Computed values

At the r²SCAN level, Y3PbC (#221) shows a phonon-limited resistivity at room temperature along the most conductive direction (r2SCAN) of 33.43 micro-ohm cm.
At the r2SCAN+rVV10 level, K4Li3Be3(BF4)F12 (#143) shows a calculated Eg of 6.6 eV.
According to r²SCAN, YPd2Ga3 (#191) has an energy width of the hyperbolic regime of 0.00 eV, a C*ab of 12, a CIELAB lightness of 77, a redness (a*) of 0.00, a b* component in CIE L*a*b* color space of 12 and a minimum ħω_p over polarizations of 5.61 eV.
According to r²SCAN, Sc2Hf5Ir3 (P4/mbm) has a theoretical density of 12.59 g/cm³, a ΔE vs. competing phases of 72 meV atom⁻¹, a cohesion energy of 6.82 eV per atom and a DOS at EF of 0.65 per eV per atom.